First-principles data

| Compound | Symmetry | System | Method | Remark | Result |
|---|---|---|---|---|---|
| AlN (wurtzite), Sb content 25% of cation sites | - | no applied stress, one SQS realization with cell contents Al₃₆Sb₁₂N₄₈ | HSE06 | the same calculation in r2SCAN+rVV10 missed its lab check | electromechanical coupling coefficient k_t² 0.2 % |
| NH3 adsorbed on bare zinc-blende ZnS(110) | - | coverage 0.82 per nm², intact | r²SCAN+rVV10 | - | shortest adsorbate–surface N–Zn distance 2.07 Å; d_min(H···S) for N-H···S hydrogen bonds donated by the adsorbate 2.64 Å; largest-magnitude change in N-H bond length on adsorption (signed) 0.007 Å |
| gas-phase dissociative ionization e⁻ + Ru(cod)(CO) → Ru(CO) + cod⁺ + 2 e⁻ | - | cod: 1,5-cyclooctadiene | B2GP-PLYP-D3(BJ)//ωB97X-D3(BJ) | not checked against measurements | thermodynamic energy threshold E_thr at 0 K 11.70 eV |
| β-Si3N4(0001) with 6.0 NH2 and 6.0 NH per nm² | - | band of the symmetric N-H stretch of NH2 bonded to Si (one mode per cell) at the reacting site before the step N-MoF5* + N2H4 → N-MoF4(NHNH2)* + HF (earlier: MoF6 binds at N-H and loses F as HF; one surface proton had also moved), 1.5 nm² cell | PBEsol | such values missed their lab check in r2SCAN+rVV10 | harmonic normal-mode frequency 3407 1/cm |
| m-HfO₂ | - | Ti–H complex (Ti(Hf)–Hᵢ), energetically preferred configuration in each charge state | DD-r²SCAN | not checked against measurements | Ω_rel for q = +1 with E_F at the valence-band maximum -3.7 Å3; charge-state +1 relaxation volume, Fermi level pinned to the conduction band edge -2.4 Å3; slope of defect formation energy vs. (001) biaxial tensile strain, charge state +1, Fermi level at VBM 91 meV/%; strain coefficient of the formation energy for uniaxial stress along [100], tension positive, charge state q = +1, E_F = VBM 48 meV/% |
| sinoite (Si₂N₂O) | - | F on the O site, charge +1, Cs symmetry, atom: the defect's F, with 2 Si as neighbours | r2SCAN | - | ∠(Si–F–Si) 153 deg |
| nitrogen substituting for oxygen in amorphous indium gallium zinc oxide (In:Ga:Zn = 1:3:2) | - | on a host O site, original nearest neighbours Ga (1.84 Å), Ga (1.85 Å) and Zn (1.99 Å) | r2SCAN | a learned potential made the glass; not checked against measurements, and a related check on crystals missed; one site in one model | E(+/−) - E_VBM 0.76 eV |
| a-SiO₂ with an OH site density of 4.1 sites/nm² | - | reaction O-H* + HfCp(NMe2)3 → O-Hf(C5H5)(NMe2)2* + HNMe2 (HfCp(NMe2)3 = (cyclopentadienyl)tris(dimethylamido)hafnium) at a full inhibitor layer of trimethoxy(phenyl)silane (bound by SiPh(OMe)3 + H* → SiC8H11O2* + CH4O; 2.1 per nm²), less one molecule per cell,, lateral cell area 1.45 nm², under 10 Pa of gas | transition-state theory on optB88-vdW//r²SCAN+rVV10 | not checked against measurements; one patch of a glass that a learned potential made; the reference layer relaxed to a lower form; the slab has a lower form; with estimated vibrations | log10 of the net rate per site in s⁻¹ at 150 °C, ignoring competing reactions 4.1; log10 of the net rate per site in s⁻¹ at 250 °C, ignoring competing reactions 4.1; log10 of the net rate per site in s⁻¹ at 350 °C, ignoring competing reactions 4.0 |
| InGaZnO₄ (amorphous, 6.9 surface OH per nm²) | - | Al atom (in AlClHO; bonded to O and Cl, and to 2 O of the surface) of the adsorbed product of the step O-AlMeCl* + H2O → O-AlCl(OH)* + CH4 (earlier: AlMe2Cl monomer binds at O-H and loses Me as CH4), surface concentration Γ = 0.86 nm⁻² | r²SCAN ΔSCF on r²SCAN+rVV10 geometries | its lab check passed, but had no case like this; one small patch, and a learned potential made the glass; the surface is metastable, as it has a lower form; its calibration, in a metal, may not carry over; the product may have lower forms | Al 2p3/2 XPS peak position on a binding-energy scale zeroed at the adsorbate-free surface's vacuum level and calibrated with one measured line 79.24 eV |
| amorphous solid Al₂Ca | - | melt-quenched, frozen ions | PBEsol + Kubo-Greenwood | the same calculation in r2SCAN missed its lab check on glasses; a learned potential made the glass | ρ(T → 0) 164 micro-ohm cm |
| adsorbate-free Ag(111) surface | - | ordered monolayer of the thiol C12H26S (R-SH → RS* + ½ H2, R = dodecyl), molecular coverage 5.56 nm⁻², 2 per periodic cell | rev-vdW-DF2 | this kind of calculation missed its lab check; without the metal adatoms that real thiolates bind; such changes were mostly too negative | coating-induced work function change -0.94 eV |
| SiH2I adsorbed on Si-terminated tetragonal MoSi2(112) precovered with 19.4 Mo per nm² | - | 1.24 nm² cell | RPBE//rev-vdW-DF2 | the same calculation in rev-vdW-DF2 missed its lab check on clean surfaces; the surface itself rearranges; an adsorbed state may be short-lived | formation energy referenced to gas-phase SiH₄, HI and H₂ -2.75 eV; adsorption energy difference from the bare surface (positive if weaker) -1.62 eV |
| lithium–vanadium neutral-atom pair in isolation | - | lowest state found, head-on (180° c.m. scattering), c.m. energies | scalar-relativistic Hartree-Fock | not checked against measurements | closest-approach distance at 1 eV 2.093 Å; closest-approach distance at 3 eV 1.636 Å; closest-approach distance at 10 eV 1.195 Å; closest-approach distance at 30 eV 0.907 Å; closest-approach distance at 100 eV 0.630 Å; closest-approach distance at 300 eV 0.4195 Å |
| an isolated pair of neutral Li and Ir atoms | - | lowest electronic state found, relative to the separate atoms | scalar-relativistic MP2 | not checked against measurements | interatomic potential energy U(r) at r = 0.125 Å 9560.6 eV; interatomic potential energy U(r) at r = 0.15 Å 6792.6 eV; interatomic potential energy U(r) at r = 0.2 Å 3744.2 eV; interatomic potential energy U(r) at r = 0.25 Å 2278.8 eV; interatomic potential energy U(r) at r = 0.3 Å 1491.7 eV; interatomic potential energy U(r) at r = 0.35 Å 1019.3 eV |
| SiClI₃ on Co/Si-terminated CoSi(100) | - | - | optB88-vdW//rev-vdW-DF2 | the same calculation in rev-vdW-DF2 missed its lab check on binding energies; an adsorbate has partly split | free energy of adsorption with harmonic vibrational contributions at 200 °C and 10 Pa -1.57 eV; free energy of adsorption with harmonic vibrational contributions at 300 °C and 10 Pa -1.30 eV; free energy of adsorption with harmonic vibrational contributions at 400 °C and 10 Pa -1.04 eV |
| Ru | P63/mmc | C-C pair (interstitial C), 96-site supercell, 2.45 Å apart, sharing 3 host neighbours, each C beside 6 Ru | PBEsol on rescaled r²SCAN geometries | not checked against measurements; may not be converged with the cell's size | binding energy (positive for attraction) -0.475 eV |